First-principles data

transition-state theory on HSE06-D3(BJ)//r²SCAN+rVV10 predicts that the reaction O-H* + Co(iPr-amd)2 → O-Co(iPr-amd)* + HiPr-amd (Co(iPr-amd)2 = bis(N,N'-diisopropylacetamidinato)cobalt) at a full inhibitor layer of (dimethylamino)trimethylsilane (bound by SiMe3(NMe2) + H* → SiC3H9* + C2H7N; 2.8 per nm²) on a-SiO2 with an OH site density of 4.1 sites/nm² (1.45 nm² surface unit cell, gas-phase pressure of 10 Pa) (remark: not checked against measurements; a higher saddle may lie on the way; from a constrained structure, not a true saddle; one patch of a glass that a learned potential made; the slab has a lower form; the true top may be higher; with estimated vibrations) has an Arrhenius activation energy E_a with the adsorbed state as initial state, T = 250 °C of 2.69 eV, a log10 of the first-order rate constant for reaction of the adsorbed species, in s⁻¹, at 250 °C of -16.6 and a log10 of the reaction probability at 250 °C of -29.3. transition-state theory on r²SCAN+rVV10 predicts that the reaction TiBr4 → TiBr3* + Br* at a full inhibitor layer of butanethiol (bound by BuSH → C4H9S* + ½ H2; 5.6 per nm²), less one molecule per cell, on bare TiN(100) (1.78 nm² cell, gas at 10 Pa) (remark: not checked against measurements; an unconfirmed saddle; the inhibitors move aside, over an unknown barrier; the reference layer relaxed to a lower form; with estimated vibrations) has an Arrhenius activation energy E_a with the adsorbed state as initial state, T = 400 °C of 0.89 eV, a base-10 logarithm of the Arrhenius A factor for reaction from the adsorbed precursor state in s⁻¹ at 400 °C of 12.0, a log10 of the first-order rate constant for reaction of the adsorbed species, in s⁻¹, at 400 °C of 5.4 and a log10 of the forward rate per site in s⁻¹ at 400 °C, ignoring the reverse reaction of -4.8. transition-state theory on optB88-vdW//r²SCAN+rVV10 gives the reaction [C4H11O3Si]H* + HfCp(NMe2)3 → [C4H11O3Si]Hf(C5H5)(NMe2)2* + HNMe2 (HfCp(NMe2)3 = (cyclopentadienyl)tris(dimethylamido)hafnium) at a full inhibitor layer of butyltrihydroxysilane (bound by Si(nBu)(OH)3 → SiC4H11O3* + ½ H2; 5.4 per nm²), less one molecule per cell, on pristine Cu(111) (1.48 nm² surface unit cell, gas-phase pressure of 10 Pa) (remark: not checked against measurements; from a constrained structure, not a true saddle; the reference layer relaxed to a lower form; with estimated vibrations) an Arrhenius activation energy E_a with the adsorbed state as initial state, T = 250 °C of 2.49 eV, a log10 of the first-order rate constant for reaction of the adsorbed species, in s⁻¹, at 250 °C of -11.2 and a log10 of the reaction probability at 250 °C of -24.0. transition-state theory on optB88-vdW//r²SCAN+rVV10 gives the reaction O-H* + HfCpCl3 → O-Hf(C5H5)Cl2* + HCl (HfCpCl3 = trichloro(cyclopentadienyl)hafnium) at a full inhibitor layer of butanethiol (bound by BuSH + OH* → C4H9S* + H2O; 3.3 per nm²) on a-HfO2 with an OH site density of 6.7 sites/nm² (1.19 nm² surface unit cell, gas-phase pressure of 10 Pa) (remark: not checked against measurements; from a constrained structure, not a true saddle; one patch of a glass that a learned potential made; with estimated vibrations) an Arrhenius activation energy E_a with the adsorbed state as initial state, T = 250 °C of 1.07 eV, a log10 of the first-order rate constant for reaction of the adsorbed species, in s⁻¹, at 250 °C of 1.9 and a log10 of the reaction probability at 250 °C of -2.8. transition-state theory on rev-vdW-DF2//r²SCAN+rVV10 predicts that the reaction MoF6 → MoF5* + F* at a full inhibitor layer of ethanol (bound by EtOH → C2H5O* + ½ H2; 6.7 per nm²) on pristine W(110) (1.48 nm² surface unit cell, gas-phase pressure of 10 Pa) (remark: not checked against measurements; from a constrained structure, not a true saddle; the adsorbed precursor is ionized, so this holds only at about one per cell; the rate leaves out the wait in a deeper state, so may be far too fast; the top may be a constrained point on the way into the layer; with estimated vibrations) has an Arrhenius activation energy E_a with the adsorbed state as initial state, T = 400 °C of 1.05 eV and a log10 of the first-order rate constant for reaction of the adsorbed species, in s⁻¹, at 400 °C of 4.5. transition-state theory on ωB97M-V//r²SCAN+rVV10 predicts that the reaction Ru(tmm)(CO)3 → Ru(tmm)(CO)2* + CO (Ru(tmm)(CO)3 = tricarbonyl(trimethylenemethane)ruthenium) at a full inhibitor layer of pinacolborane (bound by HBpin + H* → BC6H12O2* + H2; 1.7 per nm²), less one molecule per cell, on NH2/NH-terminated amorphous Si3N4 (4.3 NH2/nm², 4.3 NH/nm²) (1.16 nm² surface unit cell, gas-phase pressure of 10 Pa) (remark: not checked against measurements; an unconfirmed saddle; its edge-sharing tetrahedra may be unusually reactive; one patch of a glass that a learned potential made; the slab has a lower form; with estimated vibrations) has an Arrhenius activation energy E_a with the adsorbed state as initial state, T = 250 °C of 1.70 eV, a log10 of the first-order rate constant for reaction of the adsorbed species, in s⁻¹, at 250 °C of -2.7, a log10 of the backward rate constant (s⁻¹) at 250 °C of 1.9 and a log10 of the reaction probability at 250 °C of -12.8. transition-state theory on r²SCAN+rVV10 gives the reaction C6H9* + H2O → BuCCH + OH* at a full inhibitor layer of 1-hexyne (bound by BuCCH → C6H9* + ½ H2; 6.3 per nm²) on pristine Ru(0001) (1.57 nm² surface unit cell, gas-phase pressure of 10 Pa) (remark: this method missed its lab check on layers' densities and losses; a higher saddle may lie on the way; a lower path may exist) an Arrhenius activation energy E_a with the adsorbed state as initial state, T = 250 °C of 1.26 eV, a base-10 logarithm of the Arrhenius A factor for reaction from the adsorbed precursor state in s⁻¹ at 250 °C of 9.6, a log10 of the first-order rate constant for reaction of the adsorbed species, in s⁻¹, at 250 °C of -2.5 and a log10 of the reaction probability at 250 °C of -18.4. transition-state theory on r²SCAN+rVV10 predicts that the reaction Ru(C5H5)* + H2 → RuH(C5H5)* + H* (with that H on an atom that held the fragment) on amorphous Al2O3 at an OH density of 7.2 nm⁻², with the O-Ru(C5H5)* product of RuCp2 + O-H* → O-Ru(C5H5)* + CpH (1.11 nm² surface unit cell, gas-phase pressure of 10 Pa) (remark: not checked against measurements; a bond of the adsorbed molecule is much longer than in the gas; one patch of a glass that a learned potential made; the slab has a lower form) has an Arrhenius activation energy E_a with the adsorbed state as initial state, T = 250 °C of 0.98 eV, a base-10 logarithm of the Arrhenius A factor for reaction from the adsorbed precursor state in s⁻¹ at 250 °C of 13.2, a log10 of the first-order rate constant for reaction of the adsorbed species, in s⁻¹, at 250 °C of 3.7 and a log10 of the forward rate per site in s⁻¹ at 250 °C, ignoring the reverse reaction of -5.6.